Simulation summary

When NbMo3S8 (#25) ((010) biaxial strain, ε∥ = +2.4%, ε⊥ = 0) is calculated with r2SCAN+D3(BJ), the mean nearest-neighbor separation is 2.428 Å, the shortest S–neighbor distance in the first coordination shell is 2.417 Å and the first-shell S bond distance (max.) is 2.471 Å. We ran r2SCAN on Hf3Au4 (#148) (with the lattice vectors of Th3Au4) and found that its mean nearest-neighbor separation is 2.836 Å and its average distance from the Hf site to its 10 nearest neighbors is 3.262 Å. We ran PBEsol on zinc blende AlP ((111) biaxial strain, ε∥ = +3%, ε⊥ = 0) and found that its mean nearest-neighbor separation is 2.394 Å, its shortest Al–neighbor distance in the first coordination shell is 2.394 Å and its first-shell Al bond distance (max.) is 2.424 Å. We ran rev-vdW-DF2 on CdGeSb2Se5 (#156) ((0001) biaxial strain, ε∥ = +1%, ε⊥ = 0) and found that its mean nearest-neighbor separation is 2.832 Å, its shortest Cd–neighbor distance in the first coordination shell is 2.847 Å and its first-shell Cd bond distance (max.) is 2.862 Å. We ran PBE on SnO2 (#152) ((10-10) biaxial strain, ε∥ = +1%, ε⊥ = 0) and found that its mean nearest-neighbor separation is 1.969 Å, its shortest O–neighbor distance in the first coordination shell is 1.969 Å and its first-shell O bond distance (max.) is 1.976 Å. When ZrPtS2Se2 (#156) ([0001], [1-100] shear strain component = +1.5%) is calculated with PBE+D3(BJ), the mean nearest-neighbor separation is 2.535 Å, the shortest Pt–neighbor distance in the first coordination shell is 2.505 Å and the first-shell Pt bond distance (max.) is 2.509 Å. We ran PBEsol on La2PtSi6 (#38) ((001) biaxial strain, ε∥ = -2.4%, ε⊥ = 0) and found that its mean nearest-neighbor separation is 2.498 Å, its shortest La–neighbor distance in the first coordination shell is 3.011 Å and its first-shell La bond distance (max.) is 3.360 Å. When Al3As2Sb (#44) (+2% [010] uniaxial strain, lateral dimensions fixed) is calculated with PBEsol, the mean nearest-neighbor separation is 2.512 Å, the shortest As–neighbor distance in the first coordination shell is 2.486 Å and the first-shell As bond distance (max.) is 2.497 Å. When BaSrZr2O6 (Amm2) (+1.5% shear strain between [010] and [001]) is calculated with PBEsol, the mean nearest-neighbor separation is 2.203 Å, the shortest Zr–neighbor distance in the first coordination shell is 2.040 Å and the first-shell Zr bond distance (max.) is 2.154 Å. When Zr3TiO6Te2 (#6) ((010) biaxial strain, ε∥ = +1.6%, ε⊥ = 0) is calculated with r2SCAN, the mean nearest-neighbor separation is 2.136 Å, the shortest Te–neighbor distance in the first coordination shell is 2.719 Å and the first-shell Te bond distance (max.) is 2.916 Å. We ran PBE on cubic perovskite BaZrO3 (+1% [111] uniaxial strain, lateral dimensions fixed) and found that its mean nearest-neighbor separation is 2.299 Å, its shortest Ba–neighbor distance in the first coordination shell is 2.995 Å and its first-shell Ba bond distance (max.) is 3.015 Å. We ran r2SCAN on HfZrH4 (#74) and found that its mean nearest-neighbor separation is 2.045 Å. We ran PBE on Hf3NbN4 (#221) (with the lattice vectors of Ti3NbN4) and found that its mean nearest-neighbor separation is 2.150 Å and its average distance from the Hf site to its 6 nearest neighbors is 2.150 Å. When orthorhombic NiGe ([100], [010] shear strain component = +3.38%) is calculated with PBEsol, the mean nearest-neighbor separation is 2.324 Å, the shortest Ni–neighbor distance in the first coordination shell is 2.324 Å and the first-shell Ni bond distance (max.) is 2.771 Å. We ran PBEsol on Zr4Al2CN (#164) (with the lattice vectors of Ti4Al2CN) and found that its mean nearest-neighbor separation is 2.294 Å and its average distance from the Zr site to its 3 nearest neighbors is 2.146 Å. We ran PBEsol on LuNi2B2C (#139) (+1.5% [110] uniaxial strain, lateral dimensions fixed) and found that its mean nearest-neighbor separation is 1.839 Å, its shortest Lu–neighbor distance in the first coordination shell is 2.426 Å and its first-shell Lu bond distance (max.) is 2.463 Å. We ran PBE on Sc2O2Te (#139) (with the lattice vectors of Sc2O2Se) and found that its mean nearest-neighbor separation is 2.287 Å and its average distance from the Te site to its 22 nearest neighbors is 3.388 Å. When RuPt (#166) ((0001) biaxial strain, ε∥ = +1%, ε⊥ = 0) is calculated with r2SCAN, the mean nearest-neighbor separation is 2.738 Å, the shortest Pt–neighbor distance in the first coordination shell is 2.738 Å and the first-shell Pt bond distance (max.) is 2.763 Å. We ran PBEsol on Ti4C3 (#166) ((10-10) biaxial strain, ε∥ = +3%, ε⊥ = 0) and found that its mean nearest-neighbor separation is 2.097 Å, its shortest C–neighbor distance in the first coordination shell is 2.063 Å and its first-shell C bond distance (max.) is 2.274 Å. When ScBP2 (Amm2) (on the lattice of ScBAs2) is calculated with PBEsol, the mean nearest-neighbor separation is 2.095 Å and the average distance from the P site to its first coordination shell is 1.954 Å. We ran PBE on W2MoO9 (#65) (+3% [001] uniaxial strain, lateral dimensions fixed) and found that its mean nearest-neighbor separation is 1.927 Å, its shortest O–neighbor distance in the first coordination shell is 1.908 Å and its first-shell O bond distance (max.) is 1.972 Å. When InGa3Al2N6 (P-4m2) (-2.25% biaxial strain in the (110) plane, other dimensions held) is calculated with PBE, the mean nearest-neighbor separation is 1.931 Å, the shortest In–neighbor distance in the first coordination shell is 2.114 Å and the first-shell In bond distance (max.) is 2.114 Å. When ScAl7N8 (Cm) (+4.5% shear strain between [100] and [001]) is calculated with PBEsol, the mean nearest-neighbor separation is 1.896 Å, the shortest Sc–neighbor distance in the first coordination shell is 2.038 Å and the first-shell Sc bond distance (max.) is 2.064 Å. When delafossite CuYO2 (#166) ([0001], [1-100] shear strain component = +4.5%) is calculated with PBEsol, the mean nearest-neighbor separation is 1.923 Å, the shortest Y–neighbor distance in the first coordination shell is 2.268 Å and the first-shell Y bond distance (max.) is 2.269 Å.